Compound, Case, Method, Remark, Result
otherwise adsorbate-free GaN(10-10) surface, "reaction H* + H* → H2(g) (recombinative desorption) at two top atoms that face each other across a trough (Ga-H and N-H), A = 1.32 nm² per surface cell", r2SCAN+rVV10, -, d(H–H) at the TS (bond formed) 0.87 Å; transition-state interatomic distance of the Ga–H bond broken in the reaction 1.91 Å; transition-state interatomic distance of the N–H bond broken in the reaction 1.63 Å; lower bound on the magnitude of the imaginary frequency at the transition state 458 cm^-1
regular O atom near the interface of Al2O3 on cation-terminated In0.5Ga0.5As(001), "0.6 Å into the amorphous Al2O3 from interface 1, the upper cation-terminated (001) face of In0.5Ga0.5As against Al2O3, total charge +1, reaction: H in a bond of the channel → H on the interface's O", HISS, one path at one site in one model; the bonds that change differ from those named; not checked against measurements, barrier for the forward reaction 0.07 eV; reverse reaction barrier 1.05 eV; total-energy change from initial to final state -0.98 eV
TiN(111) capped by a complete NH layer at the positions of the next N layer, "band of the symmetric Mo-O stretch of O bonded to Mo (one mode per cell) at the reacting site after the step N-H* + MoO2Cl2 → N-MoO2Cl* + HCl, in-plane cell area of 0.9 nm²", r2SCAN+rVV10, an idealized termination; the product may have lower forms, average length of the bonds undergoing the stretching vibration 1.712 Å; longitudinal interatomic force constant (Cartesian IFC) of the bond 43.5 eV/Å²
exchange reaction C₂H₄O₂ + [WO₂(C₂H₃O₂)(OH)₂(H₂O)]⁻ ⇌ H₂O + [WO₂(C₂H₃O₂)₂(OH)(H₂O)]⁻ in aq. solution, "ligand, in any protonation state: acetate", LC-ωPBE-D3(BJ)/SMD//B3LYP-D4 with no outer waters, "not checked against measurements, and ωB97M-V/SMD's mean absolute error on binding constants is 9.3 log units", log10(K_eq) at T = 25 °C -1.4